structural model 3 of the Si(001)/SiO₂ interface, Si dangling bond (backed by three Si, a model of the Pb1 centre) near the interface, 1.0 Å into the Si from interface 1, total charge -1, reaction: Si-H → bare Si + H in a nearby bond; r2SCAN + harmonic transition-state theory (remark: one path at one site in one model; the bonds that change differ from those named; only H's modes are counted; no tunnelling; the same calculation in HSE06 missed its lab check); kinetic isotope effect on the reverse rate constant, kH/kD, at 125 °C 2.4; kinetic isotope effect on the reverse rate constant, kH/kD, at 400 °C 1.7
an O vacancy near the interface of HfSiO4 on Si(001), 2.7 Å into the amorphous HfSiO4 from interface 1, the upper (001) face of Si against HfSiO4, total charge +1, reaction: H in the O vacancy → the vacancy + H on a nearby anion; r2SCAN + harmonic transition-state theory (remark: one path at one site in one model; the products have a lower arrangement; only H's modes are counted; no tunnelling; not checked against measurements); kinetic isotope effect on the reverse rate constant, kH/kD, at 125 °C 1.5; kinetic isotope effect on the reverse rate constant, kH/kD, at 400 °C 1.4
two-Si-backed N dangling-bond trap near the Si₃N₄-on-Si(001) interface, 1.6 Å into the amorphous Si3N4 from interface 2, total charge -1, reaction: N-H → bare N + H in a nearby bond; r2SCAN + harmonic transition-state theory (remark: one path at one site in one model; the bonds that change differ from those named; the products have a lower arrangement; only H's modes are counted, with one too many at the saddle; no tunnelling; not checked against measurements); kinetic isotope effect on the reverse rate constant, kH/kD, at 125 °C 1.1; kinetic isotope effect on the reverse rate constant, kH/kD, at 400 °C 1.0
a regular Si-O bond near the interface of Si4O5N2 on Si(001), 1.4 Å into the amorphous Si4O5N2 from interface 1, total charge 0, reaction: among the atoms of Si-O + H2, a step that breaks H-H and forms Si-H and O-H; r2SCAN + harmonic transition-state theory (remark: one path at one site in one model; a more direct path may be much lower; the products have a lower arrangement; only H's modes are counted; no tunnelling; not checked against measurements); kinetic isotope effect on the reverse rate constant, kH/kD, at 125 °C 3.5; kinetic isotope effect on the reverse rate constant, kH/kD, at 400 °C 2.3